- Ge₇Ru₃ in Im-3m, cubic, neutral germanium vacancy (VGe) (7-fold site), 40-atom cell, Ge-rich: hybrid DFT (HSE06) (remark: doubtful: it includes the strain energy of another functional's geometry) E_f 2.36 eV
- NiAs-type NbS in P63/mmc: MACE-MPA-0 (machine-learned potential) formation energy from the elements -0.93 eV atom⁻¹
- Cs₄Fe₂O₅ in C2/c, monoclinic: MS-PBEl (remark: not the ground state) largest atomic spin magnetic moment 3.934 μ_B
- BaP₄Pd₂ in I4/mmm, tetragonal: DFT (LDA) electronic DOS in a window of about ±0.4 eV centered on the Fermi energy 0.300 states/eV per atom